DFT results

| formula | symmetry | method | n(E ⊥ c) at 589 nm | refractive index along the c axis at 589 nm |
|---|---|---|---|---|
| rhombohedral PuRbF6 | R-3 | r²SCAN shifted to the HSE06 gap | 1.57 | 1.60 |